Computed values

* low-density a-InGaZnO4 (ρ = 5.24 g/cm³), O atom (bonded to 3 Ga; to 3 Ga and 1 Zn without the defect; 3.61 Å from the defect) at an O vacancy (charge +2; the missing O was bonded to 2 In and 2 Zn; nearest metals In at 2.4 Å, Zn at 2.4 Å, Zn at 2.5 Å, In at 2.7 Å and Ga at 3.4 Å): LAK on r2SCAN geometries (remark: such values missed their lab check; a learned potential made the glass) C_Q (e²qQ/h) of ¹⁷O -3.42 MHz